When monoclinic Cs₅FeO₄ (#14) is calculated with r2SCAN+U+rVV10 shifted to the HSE06 gap, the direct absorption onset at α = 1 μm⁻¹ is 3.15 eV, the calculated absorption threshold measured from the band-gap energy is 0.18 eV, the direct absorption onset at α = 10 μm⁻¹ is 4.21 eV, the direct absorption coefficient at 589 nm is 0.00 per μm and the maximum theoretical PV efficiency for a 0.5-micrometer-thick absorber (direct absorption only) is 3.0 %.
When monoclinic BiCoO(PO₄) (#14) is calculated with r2SCAN+U shifted to the HSE06 gap, the direct absorption onset at α = 1 μm⁻¹ is 4.65 eV, the calculated absorption threshold measured from the band-gap energy is 0.07 eV, the direct absorption onset at α = 10 μm⁻¹ is 5.40 eV, the direct absorption coefficient at 589 nm is 0.00 per μm and the maximum theoretical PV efficiency for a 0.5-micrometer-thick absorber (direct absorption only) is 0.0 %.